DFT results

TiCl$_4$ on hydroxyl-covered monoclinic HfO$_2$ ($\bar{1}$11) with μ1-OH, bridging OH and H$_2$O densities of 2.3, 2.3 and 2.3 nm⁻², respectively, molecular adsorption, coverage 0.76 nm⁻² by RPBE-D3//r2SCAN+rVV10 (remark: not checked against measurements; partly dissociated, with a bond stretched by over 18%; a bond of the surface opens) => adsorption energy (negative if bound) -1.80 eV
AlMe3 adsorbed on amorphous SiO2 with 4.1 OH per nm², molecular adsorption, coverage 0.69 nm⁻² by ωB97M-V//r2SCAN+rVV10 (remark: the same calculation in r2SCAN+rVV10 missed its lab check; one small patch, and a learned potential made the glass; counts from the monomer, though the vapour can be largely dimers; the surface is metastable, as it has a lower form; at best metastable, as a reacted form is lower in r2SCAN+rVV10) => adsorption energy (negative if bound) -1.09 eV
aniline adsorbed on Si(100)-(2×1), with one NH2 and one H on each dimer, and every NH2 on the same side of the row, molecular adsorption, coverage 0.85 nm⁻² by RPBE-D3//r2SCAN+rVV10 (remark: not checked against measurements) => adsorption energy (negative if bound) -0.67 eV
MoOF$_4$ on Mo(111) by optB88-vdW//rev-vdW-DF2 (remark: the same calculation in rev-vdW-DF2 missed its lab check; some starts fell apart, so it may be short-lived) => adsorption energy E$_{ads}$ (negative = bound) -4.71 eV, formation energy w.r.t. Mo(s) + HF(g) + H$_2$O(g) + H$_2$(g) -6.36 eV
Ni(acac)2 adsorbed on hydroxylated α-Al$_2$O$_3$(0001), with 15.3 bridging OH per nm², molecular adsorption, coverage 0.73 nm⁻² by r2SCAN+rVV10 (remark: not checked against measurements) => adsorption energy (negative if bound) -1.69 eV